Simulation summary

r2SCAN+rVV10 predicts that Cr single atom + V_Se(top) in free-standing 1H-WSe2 monolayer (in its adsorbed configuration, reached from the upper face) (remark: this method missed its lab check) has a Δz from the sheet mid-plane (positive upward) of 2.04 Å.
transition-state theory on optB88-vdW//r2SCAN+rVV10 gives MoOCl4 adsorbed on a full inhibitor layer of butanal (bound by butanal → C4H7O* + ½ H2; 5.6 per nm²) on clean TiN(100) (1.78 nm² surface unit cell, gas-phase pressure of 10 Pa) (remark: not checked against measurements; each molecule is taken to wait as the bound ion; the adsorbed precursor is ionized, so this holds only at about one per cell; with estimated vibrations) a log10 of the fractional coverage of physisorbed or chemisorbed intact molecules in equilibrium with the gas at 400 °C, not counting reactions of -0.8.
HSE06 predicts that an O vacancy near the interface of HfO2/SiO2 on Si(001) (4.5 Å into the amorphous HfO2 from interface 2, the first interface of SiO2 with HfO2, total charge 0, reaction: the O vacancy + H2 → 2 H on its cations) (remark: one path at one site in one model; not checked against measurements) has a ΔE‡ (forward) of 0.30 eV, an E_TS − E_FS of 2.00 eV and an E_FS − E_IS of -1.70 eV.
PBEsol on r2SCAN geometries gives an Cu atom inserted into amorphous Ru80P20 (optimized from starting points in the largest free-volume pockets, avg. over sites) (remark: the same calculation in r2SCAN missed its lab check; a learned potential made the glass; other atoms move most in some hops; single hops understate the barrier to diffusion) a minimum single-hop barrier of 1.07 eV.
HSE06 predicts that an O vacancy holding one H (charge 0; as H on metal; the missing O was bonded to 1 In, 1 Ga and 1 Zn; nearest metals Ga at 1.7 Å, Zn at 1.9 Å, Zn at 2.9 Å, In at 3.1 Å and In at 3.6 Å) in amorphous InGaZnO4 of low density (5.24 g/cm³) (remark: not checked against measurements; a learned potential made the glass; it may ionize in a larger cell) has an energy of charge state q minus the mean energy of states q−1 and q+1 (q is never stable when positive) of 0.00 eV.
HSE06 gives W at an interstitial site (W_i) in monoclinic HfO2 in P2_1/c (charge -1, spin 1/2, about C1 symmetry, nucleus: O with 3 Hf at 2.13 to 2.21 Å and 1 W at 2.14 Å, 2.14 Å from the atom with the most spin) a smallest-magnitude principal value of the ¹⁷O hyperfine tensor of 2.74 MHz, an oxygen-17 hyperfine interaction tensor eigenvalue with the middle absolute value of 5.09 MHz, a largest-magnitude principal value of the ¹⁷O hyperfine tensor of -7.63 MHz and a core contribution to the ¹⁷O Fermi contact term of 1.53 MHz.
detailed balance with unit sticking on optB88-vdW//rev-vdW-DF2 gives BCl3 on Mo(321) (remark: the same calculation in rev-vdW-DF2 missed its lab check on binding energies; some starts fell apart, so it may be short-lived) a log₁₀ of the desorption rate coefficient in s⁻¹ at 200 °C of -7.8, a log₁₀ of the desorption rate coefficient in s⁻¹ at 300 °C of -3.7 and a log₁₀ of the desorption rate coefficient in s⁻¹ at 400 °C of -0.8.
rev-vdW-DF2 predicts that gaseous Ti(C13H21)Cl3 (C13H21 has SMILES CCCC[c-]1c(C)c(C)c(C)c1C) (from the crystal with space group Pbca, 8 formula units per primitive cell) has a magnitude of the molecular dipole of 5.79 D, a mean r(Ti–Cl) of 2.237 Å and a mean r(Ti–C) of 2.372 Å.
r²SCAN predicts that the O–H complex (O_F–H_i) in fluorite CaF2 (charge 0, C3v symmetry, local vibrational mode: the 2nd highest of 2, a bend or wag of H across its bond to O, 2-fold degenerate) has a Δω_harm (H→D at the defect) of -220.4 cm⁻¹ and a harmonic H/D frequency ratio with the defect's H replaced by D of 1.378.
r2SCAN with half a core hole gives an O atom (of a hydroxyl; neighbours Ga at 1.90 Å (which has 4 O), Ga at 2.15 Å (5 O); H at 0.970 Å; 0.97 Å from the defect) at interstitial H (charge +1; as a hydroxyl; nearest metals Ga at 2.4 Å, Ga at 2.6 Å, Ga at 2.6 Å, Ga at 3.1 Å and Ga at 3.4 Å) in am-Ga2O3 (1 eV broadening applied, energy calibrant: measured ZnO peak) (remark: such values missed their lab check; a learned potential made the glass; includes a lasting rearrangement of the glass) an oxygen K-edge photoabsorption onset (defined by σ reaching 0.25 Mb) of 534.66 eV, an O K-edge absorption centroid position in the 528–548 eV window of 540.31 eV, an O K-edge NEXAFS peak position (1st of 2) of 537.0 eV and an O K-edge absorption peak energy (2nd of 2 peaks) of 540.9 eV.
r²SCAN gives an interstitial F solute at the [001] Σ5 (210) symmetric tilt grain boundary in L1₂-structured Al3Sc (solute coverage of one atom per 1.12 nm²) (remark: not checked against measurements) a Rice-Wang ΔW_sep per solute, no solute migration to a better surface site after cleavage (< 0 embrittling) of -0.79 eV, a change in the Griffith work of interfacial separation due to the solute (solute left at the site where cleavage finds it) of -0.11 J/m2 and an E_FS^seg (interstitial site in bulk Al3Sc, solute unmoved by the cleavage, negative = binding) of -1.87 eV.
r2SCAN ΔSCF on r2SCAN+rVV10 geometries predicts that a C atom (in C6H20GeHfN3O3; bonded to 3 H and N; one of 6 alike) of the adsorbed product of the step Ge-O-H* + Hf(NMe2)4 → Ge-O-Hf(NMe2)3* + HNMe2 (earlier: GeCl4 binds at O-H and loses Cl as HCl, then H2O replaces the grafted group's Cl with OH, releasing HCl (three times)) on α-cristobalite SiO2(101) with 4.9 single silanols per nm² (coverage 0.61 per nm²) (remark: its lab check passed, but had no case like this; the product may have lower forms) has a C 1s core-level binding energy (CLBE, from the surface's pre-adsorption vacuum level, aligned to one measured peak) of 290.60 eV.